According to r2SCAN, cubic Hf₃Te₂O₁₂ (Ia3̄d, cubic) has a density of 8.31 g/cm³, an E_compound − E_competing phases of 149 meV per atom and a crystal binding energy relative to isolated atoms of 5.72 eV atom⁻¹.
At the r2SCAN+U level, perovskite NdNiO₃ (Pnma, orthorhombic) shows a density of 7.47 g/cm³, an E_compound − E_competing phases of -40 meV per atom and a DOS at the Fermi level of 0.02 per eV per atom.